First-principles data

Calculations on one H2 molecule in Y2Si2O7 (amorphous) (at one cell's bottleneck, in a ring of 3 Y, 1 Si and 4 O atoms, centred 1.6 Å from the nearest atom of the undisturbed glass, closest contact H to O 1.75 Å) with r2SCAN+rVV10 (remark: not checked against measurements; a learned potential made the glass; a lower path may be missing) yield a barrier to permeation (highest point of the easiest path through the glass, relative to the free gas) of 1.42 eV, a barrier to diffusion (highest point of the easiest path through the glass, relative to the lowest site) of 1.64 eV and a zero-point correction to the barrier to permeation of 0.16 eV. Calculations on one N2 molecule in TiSi2O6 (amorphous) (at one cell's bottleneck, in a ring of 1 Ti, 7 Si and 8 O atoms, centred 1.7 Å from the nearest atom of the undisturbed glass, closest contact N to O 2.64 Å) with r2SCAN on r2SCAN+rVV10 geometries (remark: not checked against measurements; a learned potential made the glass) yield a barrier to permeation (highest point of the easiest path through the glass, relative to the free gas) of 1.26 eV and a barrier to diffusion (highest point of the easiest path through the glass, relative to the lowest site) of 1.39 eV. Calculations on one Ar atom in WO3 (amorphous) (bottleneck geometry for a single cell: centre to nearest atom of the empty glass 3.4 Å, shortest guest–glass separation Ar···O 3.40 Å) with rev-vdW-DF2 on r2SCAN+rVV10 geometries (remark: not checked against measurements; a learned potential made the glass; its cells are open ones, with large voids; one of the path's saddles is unconfirmed, so the barrier may be too low) yield a barrier to permeation (highest point of the easiest path through the glass, relative to the free gas) of -0.10 eV. With rev-vdW-DF2 on r2SCAN+rVV10 geometries, we obtain for one Xe atom in amorphous SiBCN with 8% H (modelled as Si28B24N54C8H10) (at one cell's bottleneck, in a ring of 5 Si, 2 B, 2 C and 5 N atoms, centred 1.78 Å from the nearest atom of the undisturbed glass, closest contact Xe to B 2.46 Å) (remark: not checked against measurements; the glass is a bond-switching model) a barrier to permeation (highest point of the easiest path through the glass, relative to the free gas) of 3.00 eV and a barrier to diffusion (highest point of the easiest path through the glass, relative to the lowest site) of 3.52 eV.